- CdSbS2Cl (Pnma, orthorhombic): r2SCAN G-modulus 17.8 GPa, Young's modulus 45.9 GPa, Poisson coefficient 0.29, volumetric mass density 4.63 g/cm3, B 34.5 GPa, A_U 0.50
- CeNi2P2 (I4/mmm): r2SCAN Ce 5d orbital occupancy per atom 2.5, Ce 4f orbital occupancy per atom 1.1, Ce 4f-band center vs. E_F (occupied states) -0.58 eV, Ni 3d orbital occupancy per atom 8.9, Ni 3d-band center vs. E_F (occupied states) -2.38 eV, P 3p orbital occupancy per atom 3.6